When monoclinic ordered LuAl0.25Ga0.75C (Cm, monoclinic) is calculated with r²SCAN, the mean distance from Al to its 2 nearest neighbours is 2.034 Å.
When orthorhombic La3Al2Ga2 (Immm, orthorhombic) is calculated with r²SCAN, the mean distance from Al to its 2 nearest neighbours is 2.568 Å.
When orthorhombic V2Al2B (Amm2, orthorhombic) is calculated with r²SCAN, the mean distance from Al to its 2 nearest neighbours is 2.414 Å.